First-principles data

Compound	System	Functional	Remark	¹⁷O quadrupole coupling constant (C_Q) [MHz]
low-density amorphous InGaZnO₄ (4.75 g/cm³)	O atom (bonded to 1 In, 1 Ga and 2 Zn; 3.96 Å from the defect) at an O vacancy (charge 0; the missing O was bonded to 2 In, 1 Ga and 1 Zn; nearest metals Zn at 1.8 Å, Ga at 1.9 Å, In at 2.6 Å, In at 2.6 Å and Ga at 3.3 Å)	LAK on r2SCAN geometries	such values missed their lab check; a learned potential made the glass	-2.60